Task: estimate the HISS result for tetragonal Ir2Ti2Ca [I4/mmm, no. 139].
Answer: calculated band gap 0.00 eV

Q: What does hybrid DFT (HSE06) give for tetragonal AlYSbAsO8 [I-4m2, no. 119]?
A: The calculated band gap is 3.34 eV.